crystal; space group; system; theory; WF [eV]
(100)-oriented Pd2In3 surface; P4/mbm, no. 127; thickness t = 10.9 Å; r2SCAN; 4.48